Calculated properties

According to HISS + one-dimensional multiphonon theory with HSE06 coupling, interstitial Fe in monoclinic HfO2 (space group P21/c) (net spin 4 μB at charge +2 and 3 μB at charge +1) (remark: other routes probably dominate; depends on where the coupling is taken; such values missed their lab check badly, and real capture can be far faster) has a direct nonradiative multiphonon electron capture cross section at room temperature, initial charge state +2 of 6e-23 cm².
According to HSE06 + one-dimensional multiphonon theory, Mg on Si's site next to interstitial H in 4H-SiC (space group P63mc) (on the quasi-cubic site of Si, net spin 1 μB at charge 0 and 0 μB at charge -1) (remark: from an extrapolated curve; near or past the s-wave limit, so it only shows fast capture; such values missed their lab check badly, and real capture can be far faster) has a hole capture cross section by direct multiphonon emission at room temperature for the defect in charge state -1 of 5.3e-14 cm², a hole capture cross section by direct multiphonon emission at 150 K for the defect in charge state -1 of 9.4e-14 cm², a hole capture cross section by direct multiphonon emission at 450 K for the defect in charge state -1 of 4.3e-14 cm², a hole capture coefficient Cp at room temperature by direct multiphonon capture, initial charge state -1 of 4.8e-07 cm³/s and a thermal activation energy of σp near 300 K, hole capture by the defect in charge state -1 of -0.02 eV.
At the HISS + one-dimensional multiphonon theory with HSE06 coupling level, Re on Ti's site in rutile TiO2 (space group P42/mnm) (net spin 0 μB at charge +3 and 1 μB at charge +2) (remark: depends on the cell's size; from an extrapolated curve; other routes probably dominate; such values missed their lab check badly, and real capture can be far faster) shows a direct nonradiative multiphonon electron capture cross section at room temperature, initial charge state +3 of 5e-18 cm².